Calculated properties

formula  symmetry  theory  result
tetragonal TiVO₄  #119  MACE-MPA-0 (machine-learned potential)  elastic constant C11 193.3 GPa; elastic constant C12 224.3 GPa; elastic constant C13 133.6 GPa; elastic constant C33 183.8 GPa; elastic constant C44 10.75 GPa
tetragonal K₂GeBr₆  #87  PBEsol  mean electron effective mass 0.45 m_e